DFT results

compound & space group & theory & result \\
\hline
HfTi3Se5O3 & Pmm2 & DFT-PBEsol & density 5.668 g/cm³; mean distance to the nearest neighbour 2.153 Å; lattice constant a 3.264 Å; lattice constant b 8.799 Å; lattice constant c 7.804 Å; mean distance from the Ti site to its first shell of neighbours 1.881 Å \\
N7 Sc4 Y3 & R3m & PET-MAD-S 1.6 (machine-learned potential) & volume 12.7 Å³ per atom \\